DFT results

Task: estimate the r²SCAN result for wurtzite Al0.75Sc0.25N with Ca on 4.17% of the cation sites and O on 4.17% of the anion sites (stress-free, one quasi-random Al34Sc12Ca2N46O2 cell, single domain) (remark: the same calculation in r2SCAN+rVV10 missed its lab check).
Answer: piezoelectric strain coefficient d33 14.9 pm/V, piezoelectric strain coefficient d31 -5.6 pm/V, piezoelectric strain coefficient d15 -2.8 pm/V and effective piezoelectric coefficient d33,f of a clamped film along c 9.07 pm/V

Task: estimate the HSE result for wurtzite-structure GaN containing 33.3 at.% magnesium and 16.7 at.% niobium relative to total cations (zero external stress, random alloy modelled by one Ga24Mg16Nb8N48 SQS, no domain walls) (remark: the same calculation in r2SCAN+rVV10 missed its lab check).
Answer: piezoelectric strain coefficient d33 11.6 pm/V, piezoelectric strain coefficient d31 -3.9 pm/V, piezoelectric strain coefficient d15 -2.3 pm/V and effective piezoelectric coefficient d33,f of a clamped film along c 7.89 pm/V